DFT results

[ωB97M-V//ωB97X-D3(BJ)] the gas-phase dissociative ionization e⁻ + Mg(OH)2 → Mg(OH) + OH⁺ + 2 e⁻ (remark: not checked against measurements): 0 K thermochemical threshold energy = 17.68 eV
[ωB97M-V//ωB97X-D3(BJ)] gas-phase dissociative electron attachment e⁻ + InMe(NH2)2 → In(NH2)2⁻ + CH3 (remark: not checked against measurements): 0 K thermochemical threshold energy = 0.98 eV
[ωB97M-V//ωB97X-D3(BJ)] gas-phase dissociative ionization e⁻ + P(NMe2)3 → P(NMe2)2⁺ + NMe2 + 2 e⁻ (remark: not checked against measurements): 0 K thermochemical threshold energy = 8.40 eV
[CCSD(T)//ωB97X-D3(BJ)] gas-phase dissociative ionization e⁻ + ZnMe(nBu) → Zn(nBu)⁺ + CH3 + 2 e⁻ (remark: not checked against measurements): 0 K thermochemical threshold energy = 9.88 eV
[ωB97M-V//ωB97X-D3(BJ)] H-loss channel forming SiHClBr⁻ in DEA to gaseous SiH2ClBr (remark: not checked against measurements): 0 K thermochemical threshold energy = 1.32 eV
[B2GP-PLYP-D3(BJ)//ωB97X-D3(BJ)] gas-phase DEA channel YCl3(PH3) + e⁻ → YCl3⁻ + PH3 (remark: not checked against measurements): 0 K thermochemical threshold energy = -0.56 eV
[B2GP-PLYP-D3(BJ)//ωB97X-D3(BJ)] dissociative electron attachment to gas-phase CCl2I2 yielding Cl⁻ and CClI2 (remark: not checked against measurements): 0 K thermochemical threshold energy = -0.72 eV
[B2GP-PLYP-D3(BJ)//ωB97X-D3(BJ)] the gas-phase dissociative electron attachment e⁻ + Rh(allyl)2 → Rh(allyl)⁻ + allyl (remark: not checked against measurements): 0 K thermochemical threshold energy = 2.32 eV
[r2SCAN-D4//ωB97X-D3(BJ)] gas-phase dissociative ionization e⁻ + InCl(OiPr) → In(OiPr)⁺ + Cl + 2 e⁻ (remark: not checked against measurements): 0 K thermochemical threshold energy = 10.39 eV
[PBE0-D3(BJ)//ωB97X-D3(BJ)] gas-phase dissociative electron attachment e⁻ + Bi(OtBu) → Bi⁻ + OtBu (remark: not checked against measurements): 0 K thermochemical threshold energy = 1.12 eV
[PBE0-D3(BJ)//ωB97X-D3(BJ)] H⁺ fragment ion production via e⁻ + SiHFClI → SiFClI + H⁺ + 2e⁻ in the gas phase (remark: not checked against measurements): 0 K thermochemical threshold energy = 17.28 eV
[PBE0-D3(BJ)//ωB97X-D3(BJ)] gas-phase ion-pair formation e⁻ + SnMe2(NH2)2 → SnMe2(NH2)⁺ + NH2⁻ + e⁻ (remark: not checked against measurements): 0 K thermochemical threshold energy = 8.73 eV
[PBE0-D3(BJ)//ωB97X-D3(BJ)] the gas-phase dissociative ionization e⁻ + Fe(acac) → Fe + acac⁺ (rearranged) + 2 e⁻, acac: acetylacetonato (remark: not checked against measurements; a ground state's spin is unsure): 0 K thermochemical threshold energy = 11.90 eV
[PBE0-D3(BJ)//ωB97X-D3(BJ)] the gas-phase dissociative ionization e⁻ + ZrCl3(NEt2) → ZrCl2(NEt2)⁺ (rearranged) + Cl + 2 e⁻ (remark: not checked against measurements): 0 K thermochemical threshold energy = 11.43 eV
[PBE0-D3(BJ)//ωB97X-D3(BJ)] reaction Ir(PF3)4(g) + e⁻ → Ir(PF3)3⁺(g) + PF3⁻(g) + e⁻ (remark: not checked against measurements): 0 K thermochemical threshold energy = 9.56 eV
[PBE0-D3(BJ)//ωB97X-D3(BJ)] the gas-phase dissociative ionization e⁻ + StBu → (CH3)2CS⁺ + CH3 + 2 e⁻, parent molecule: tert-butanethiyl radical (remark: not checked against measurements): 0 K thermochemical threshold energy = 9.76 eV
[ωB97M-V//ωB97X-D3(BJ)] gas-phase ion-pair formation e⁻ + ZnEtI → ZnEt⁺ + I⁻ + e⁻ (remark: not checked against measurements): 0 K thermochemical threshold energy = 7.43 eV
[r2SCAN-D4//ωB97X-D3(BJ)] gas-phase dissociative electron attachment e⁻ + Ga(MeCp)Me → Ga(MeCp) + CH3⁻ (remark: not checked against measurements): 0 K thermochemical threshold energy = 0.43 eV
[ωB97M-V//ωB97X-D3(BJ)] gas-phase electron-impact dissociative ionization e + Te(SiH3)2 → Te(SiH3)⁺ + SiH3 + 2e (remark: not checked against measurements): 0 K thermochemical threshold energy = 11.21 eV
[r2SCAN-D4//ωB97X-D3(BJ)] H-loss channel forming MoH⁻ in DEA to gaseous MoH2 (remark: not checked against measurements; a ground state's spin is unsure): 0 K thermochemical threshold energy = 2.01 eV
[r2SCAN-D4//ωB97X-D3(BJ)] gas-phase dissociative electron attachment e⁻ + HfEtCl → HfCl⁻ + C2H5 (remark: not checked against measurements; the spin-orbit correction may lower a closed shell slightly too much): 0 K thermochemical threshold energy = 2.30 eV
[ωB97M-V//ωB97X-D3(BJ)] the gas-phase dissociative electron attachment e⁻ + SiCl3(OSiH3) → SiCl3⁻ + SiH3O (remark: not checked against measurements): 0 K thermochemical threshold energy = 2.77 eV
[PBE0-D3(BJ)//ωB97X-D3(BJ)] gas-phase dissociative electron attachment e⁻ + RuCp(CO) → Ru(CO)⁻ + Cp (remark: not checked against measurements): 0 K thermochemical threshold energy = 2.44 eV
[ωB97M-V//ωB97X-D3(BJ)] gas-phase dissociative electron attachment e⁻ + ZnMe(Me-amd) → ZnMe + Me-amd⁻, Me-amd: N,N'-dimethylacetamidinato (remark: not checked against measurements): 0 K thermochemical threshold energy = 1.98 eV
[ωB97M-V//ωB97X-D3(BJ)] gas-phase dissociative electron attachment e⁻ + Mo(O)Me → MoMe + O⁻ (remark: not checked against measurements): 0 K thermochemical threshold energy = 4.51 eV
[ωB97M-V//ωB97X-D3(BJ)] the gas-phase dissociative electron attachment e⁻ + MoH2Cl → MoHCl⁻ + H (remark: not checked against measurements): 0 K thermochemical threshold energy = 0.71 eV
[ωB97M-V//ωB97X-D3(BJ)] the gas-phase dissociative ionization e⁻ + Mo(NtBu)F → MoF⁺ + NtBu + 2 e⁻ (remark: not checked against measurements): 0 K thermochemical threshold energy = 12.53 eV
[ωB97M-V//ωB97X-D3(BJ)] electron-impact ion-pair formation from gas-phase MoOF3 giving MoF3⁺ and O⁻ (remark: not checked against measurements): 0 K thermochemical threshold energy = 13.87 eV
[PBE0-D3(BJ)//ωB97X-D3(BJ)] I-loss channel forming CH2⁻ in DEA to gaseous CH2I (remark: not checked against measurements): 0 K thermochemical threshold energy = 2.31 eV
[r2SCAN-D4//ωB97X-D3(BJ)] the gas-phase ion-pair formation e⁻ + nPrSH → CH3CH2CH2S⁺ (rearranged) + H⁻ + e⁻, parent molecule: 1-propanethiol (remark: not checked against measurements): 0 K thermochemical threshold energy = 9.77 eV
[ωB97M-V//ωB97X-D3(BJ)] the gas-phase dissociative electron attachment e⁻ + BaMe → Ba + CH3⁻ (remark: not checked against measurements): 0 K thermochemical threshold energy = 1.65 eV
[CCSD(T)//ωB97X-D3(BJ)] dissociative electron capture by P(SH)2 in the gas phase giving P(SH) + SH⁻ (remark: not checked against measurements; a ground state's spin is unsure): 0 K thermochemical threshold energy = 0.44 eV